Relaxed structures from a DFT study of N on S's site in MoS2 (P63/mmc); 2H polytype, at the measured lattice

They can include metastable forms, forms that only their symmetry keeps from distorting, and reference structures, such as a clean host or a free molecule. Many lattices were held, and may come from another functional. Learned potentials proposed many of the starting structures, and made any amorphous part.

A supercell with the defect (24 Mo, 1 N and 47 S atoms, charge -1), relaxed in r2SCAN:
72
Lattice="0 10.9777 0 9.507 -5.4889 0 -3.169 0 -12.324" pbc="T T T"
S 6.281 -1.828 -10.799
S -1.593 0.91 -10.81
S 1.605 0.857 -10.799
S 4.729 0.857 -10.798
S 3.167 3.648 -10.809
S -0.002 3.652 -10.815
S 6.334 3.652 -10.816
S -1.581 6.399 -10.809
S 1.616 6.442 -10.8
S 4.717 6.442 -10.799
S 0.052 9.15 -10.799
N 3.166 -1.835 -10.259
Mo 6.327 -3.661 -9.254
Mo -0.007 1.816 -9.26
Mo 3.166 1.817 -9.253
Mo 6.338 1.816 -9.26
Mo -1.59 4.573 -9.26
Mo 1.588 4.569 -9.259
Mo 4.744 4.569 -9.259
Mo 0.006 7.317 -9.254
Mo -1.586 10.061 -9.26
Mo 1.669 -0.973 -9.216
Mo 4.662 -0.973 -9.216
Mo 3.166 7.417 -9.215
S 6.329 -1.829 -7.702
S -1.591 0.91 -7.707
S 1.58 0.897 -7.703
S 4.753 0.898 -7.702
S -0.002 3.651 -7.711
S 3.166 3.653 -7.707
S 6.335 3.651 -7.711
S -1.582 6.399 -7.707
S 1.592 6.402 -7.702
S 4.741 6.403 -7.702
S 0.005 9.149 -7.702
S 3.166 -1.836 -7.532
S 6.339 -3.651 -4.628
S 1.584 -0.904 -4.622
S 4.756 -0.904 -4.625
S 7.925 -0.905 -4.628
S 0.001 1.839 -4.625
S 3.171 1.838 -4.625
S 6.34 1.838 -4.626
S 1.586 4.584 -4.625
S 4.755 4.584 -4.625
S 7.924 4.583 -4.625
S 0.003 7.328 -4.625
S 3.171 7.326 -4.622
Mo 7.923 -4.564 -3.071
Mo 3.173 -1.82 -3.07
Mo 6.341 -1.821 -3.075
Mo 1.586 0.925 -3.069
Mo 4.757 0.923 -3.069
Mo 7.925 0.922 -3.071
Mo 0.001 3.669 -3.071
Mo 3.171 3.668 -3.071
Mo 6.341 3.667 -3.072
Mo 1.588 6.413 -3.069
Mo 4.757 6.413 -3.069
Mo 0.002 9.157 -3.069
S 6.34 -3.645 -1.515
S 1.587 -0.906 -1.516
S 4.761 -0.909 -1.515
S 7.92 -0.908 -1.516
S -0.001 1.84 -1.516
S 3.171 1.838 -1.516
S 6.341 1.837 -1.516
S 1.585 4.582 -1.517
S 4.756 4.582 -1.517
S 7.923 4.583 -1.517
S 0.001 7.326 -1.516
S 3.173 7.328 -1.515

A supercell with the defect (24 Mo, 1 N and 47 S atoms, charge -1), relaxed in HSE06:
72
Lattice="0 10.9777 0 9.507 -5.4889 0 -3.169 0 -12.324" pbc="T T T"
S 6.281 -1.828 -10.783
S -1.593 0.91 -10.794
S 1.604 0.858 -10.783
S 4.729 0.857 -10.782
S 3.166 3.647 -10.794
S -0.002 3.652 -10.798
S 6.334 3.652 -10.798
S -1.581 6.399 -10.794
S 1.616 6.441 -10.784
S 4.717 6.441 -10.783
S 0.051 9.15 -10.784
N 3.167 -1.834 -10.25
Mo 6.327 -3.661 -9.255
Mo -0.008 1.814 -9.26
Mo 3.166 1.818 -9.253
Mo 6.34 1.815 -9.26
Mo -1.59 4.575 -9.259
Mo 1.589 4.569 -9.259
Mo 4.742 4.569 -9.259
Mo 0.006 7.317 -9.255
Mo -1.585 10.063 -9.26
Mo 1.672 -0.975 -9.218
Mo 4.659 -0.974 -9.217
Mo 3.166 7.421 -9.217
S 6.326 -1.829 -7.719
S -1.592 0.91 -7.723
S 1.581 0.895 -7.72
S 4.752 0.895 -7.719
S -0.002 3.651 -7.728
S 3.166 3.652 -7.722
S 6.335 3.651 -7.728
S -1.582 6.399 -7.723
S 1.594 6.405 -7.72
S 4.739 6.405 -7.72
S 0.007 9.149 -7.72
S 3.166 -1.835 -7.549
S 6.339 -3.651 -4.61
S 1.585 -0.905 -4.606
S 4.756 -0.904 -4.608
S 7.925 -0.906 -4.611
S 0.001 1.839 -4.608
S 3.171 1.838 -4.608
S 6.34 1.838 -4.609
S 1.586 4.584 -4.608
S 4.755 4.583 -4.608
S 7.924 4.583 -4.608
S 0.003 7.328 -4.608
S 3.172 7.326 -4.606
Mo 7.924 -4.564 -3.07
Mo 3.173 -1.82 -3.07
Mo 6.341 -1.821 -3.074
Mo 1.586 0.925 -3.069
Mo 4.757 0.923 -3.069
Mo 7.925 0.922 -3.071
Mo 0.001 3.668 -3.07
Mo 3.171 3.668 -3.07
Mo 6.34 3.667 -3.071
Mo 1.588 6.413 -3.069
Mo 4.757 6.413 -3.069
Mo 0.002 9.157 -3.069
S 6.34 -3.646 -1.531
S 1.587 -0.906 -1.532
S 4.76 -0.909 -1.531
S 7.921 -0.908 -1.532
S 0 1.84 -1.532
S 3.171 1.838 -1.532
S 6.34 1.837 -1.532
S 1.585 4.582 -1.532
S 4.756 4.582 -1.533
S 7.923 4.583 -1.532
S 0.001 7.326 -1.532
S 3.173 7.328 -1.531

A supercell with the defect (24 Mo, 1 N and 47 S atoms, charge -1), relaxed in PBEsol:
72
Lattice="0 10.9777 0 9.507 -5.4889 0 -3.169 0 -12.324" pbc="T T T"
S 6.284 -1.83 -10.793
S -1.594 0.906 -10.806
S 1.602 0.856 -10.793
S 4.73 0.856 -10.793
S -0.002 3.649 -10.811
S 3.166 3.644 -10.805
S 6.333 3.648 -10.812
S -1.582 6.395 -10.805
S 1.614 6.435 -10.794
S 4.717 6.435 -10.794
S 0.047 9.147 -10.794
N 3.166 -1.838 -10.251
Mo 6.326 -3.665 -9.253
Mo -0.008 1.813 -9.26
Mo 3.165 1.814 -9.251
Mo 6.338 1.813 -9.259
Mo -1.589 4.569 -9.259
Mo 1.586 4.565 -9.258
Mo 4.744 4.565 -9.257
Mo 0.004 7.314 -9.253
Mo -1.588 10.056 -9.259
Mo 1.667 -0.976 -9.217
Mo 4.663 -0.975 -9.216
Mo 3.165 7.412 -9.215
S 6.328 -1.832 -7.705
S -1.592 0.906 -7.71
S 1.579 0.893 -7.706
S 4.753 0.893 -7.705
S -0.003 3.647 -7.713
S 3.166 3.649 -7.709
S 6.335 3.647 -7.713
S -1.583 6.395 -7.709
S 1.592 6.4 -7.705
S 4.739 6.4 -7.705
S 0.004 9.146 -7.705
S 3.166 -1.839 -7.533
S 6.34 -3.648 -4.626
S 1.585 -0.901 -4.621
S 4.756 -0.9 -4.625
S 7.927 -0.902 -4.626
S 0.002 1.842 -4.623
S 3.171 1.842 -4.622
S 6.341 1.842 -4.623
S 1.588 4.588 -4.622
S 4.756 4.587 -4.622
S 7.925 4.586 -4.622
S 0.004 7.332 -4.622
S 3.172 7.329 -4.622
Mo 7.924 -4.561 -3.072
Mo 3.173 -1.816 -3.073
Mo 6.342 -1.818 -3.077
Mo 1.587 0.928 -3.07
Mo 4.757 0.927 -3.071
Mo 7.926 0.926 -3.072
Mo 0.002 3.672 -3.072
Mo 3.172 3.672 -3.071
Mo 6.341 3.67 -3.072
Mo 1.589 6.417 -3.069
Mo 4.758 6.417 -3.071
Mo 0.003 9.16 -3.07
S 6.341 -3.643 -1.522
S 1.588 -0.903 -1.52
S 4.76 -0.905 -1.522
S 7.922 -0.904 -1.522
S -0.001 1.843 -1.52
S 3.172 1.841 -1.52
S 6.341 1.839 -1.52
S 1.586 4.585 -1.52
S 4.757 4.586 -1.52
S 7.924 4.587 -1.52
S 0.001 7.33 -1.52
S 3.175 7.333 -1.519

A supercell with the defect (24 Mo, 1 N and 47 S atoms, charge -1), relaxed in RPBE:
72
Lattice="0 10.9777 0 9.507 -5.4889 0 -3.169 0 -12.324" pbc="T T T"
S 6.284 -1.83 -10.812
S -1.592 0.906 -10.823
S 1.603 0.857 -10.812
S 4.73 0.857 -10.812
S -0.001 3.65 -10.828
S 3.166 3.646 -10.822
S 6.334 3.649 -10.828
S -1.582 6.396 -10.822
S 1.614 6.437 -10.813
S 4.718 6.437 -10.813
S 0.049 9.147 -10.813
N 3.167 -1.837 -10.28
Mo 6.328 -3.664 -9.255
Mo -0.006 1.814 -9.261
Mo 3.166 1.816 -9.253
Mo 6.337 1.814 -9.26
Mo -1.59 4.569 -9.26
Mo 1.587 4.567 -9.259
Mo 4.745 4.567 -9.259
Mo 0.004 7.314 -9.255
Mo -1.586 10.057 -9.26
Mo 1.666 -0.974 -9.22
Mo 4.666 -0.973 -9.219
Mo 3.165 7.41 -9.219
S 6.329 -1.832 -7.69
S -1.591 0.906 -7.695
S 1.58 0.895 -7.691
S 4.753 0.895 -7.691
S -0.002 3.649 -7.698
S 6.335 3.649 -7.698
S 3.166 3.651 -7.694
S -1.583 6.396 -7.695
S 1.591 6.4 -7.691
S 4.741 6.401 -7.691
S 0.004 9.146 -7.69
S 3.166 -1.838 -7.527
S 6.339 -3.648 -4.639
S 1.585 -0.902 -4.634
S 4.757 -0.902 -4.636
S 7.925 -0.903 -4.639
S 0.001 1.841 -4.637
S 3.171 1.84 -4.637
S 6.34 1.84 -4.638
S 1.586 4.587 -4.637
S 4.756 4.587 -4.637
S 7.924 4.586 -4.637
S 0.003 7.33 -4.637
S 3.172 7.329 -4.634
Mo 7.923 -4.561 -3.069
Mo 3.173 -1.817 -3.069
Mo 6.341 -1.818 -3.072
Mo 1.586 0.928 -3.069
Mo 4.757 0.925 -3.068
Mo 7.925 0.924 -3.07
Mo 0.001 3.672 -3.07
Mo 3.172 3.671 -3.07
Mo 6.341 3.669 -3.071
Mo 1.588 6.416 -3.068
Mo 4.758 6.416 -3.068
Mo 0.002 9.16 -3.068
S 6.341 -3.642 -1.5
S 1.587 -0.904 -1.503
S 4.761 -0.907 -1.5
S 7.92 -0.906 -1.5
S -0.001 1.842 -1.502
S 3.171 1.841 -1.503
S 6.341 1.839 -1.502
S 1.585 4.584 -1.503
S 4.756 4.585 -1.503
S 7.923 4.586 -1.503
S 0.001 7.329 -1.503
S 3.173 7.331 -1.501
